Simulation summary

Within LAK, Ba$_3$Sb$_2$ in P$\bar{3}$m1 is found to have a mean electron effective mass of 0.42 electron masses.

K$_4$Na$_2$PSb in P$\bar{6}$m2 was studied in DFT-r2SCAN, where its mean electron effective mass equals 0.17 electron masses.

Within MGGAC, In$_3$P$_2$As in Imm2 is found to have a mean electron effective mass of 0.10 electron masses.

Within optPBE-vdW, RbLiHgTe$_2$ in I$\bar{4}$m2 is found to have a mean electron effective mass of 0.10 electron masses.

Within TASK, Ca$_2$Sb$_2$O$_7$ in C2/m is found to have a mean electron effective mass of 0.62 electron masses.

Within r2SCAN+rVV10, LuYTa2O8 in P2 is found to have a mean electron effective mass of 1.80 electron masses.

Within DFT-PBEsol, Zn$_7$S$_4$Se$_3$ in R3m is found to have a mean electron effective mass of 0.14 electron masses.

BaCaSnF$_8$ in Cm was studied in DFT-PBEsol, where its mean electron effective mass equals 0.78 electron masses.

Within optB88-vdW, HgMg3S2Te2 in R3m (remark: doubtful: the gap is so narrow that the bands may be inverted) is found to have a mean electron effective mass of 0.08 electron masses.

Within DFT-r2SCAN, Y$_2$ScGaN$_4$ in R3m is found to have a mean electron effective mass of 0.33 electron masses.

Within MGGAC, Ga7As3Sb4 in R3m is found to have a mean electron effective mass of 0.14 electron masses.

Al$_2$GeTe in I$\bar{4}$2d was studied in DFT-r2SCAN (remark: doubtful), where its mean electron effective mass equals 0.33 electron masses.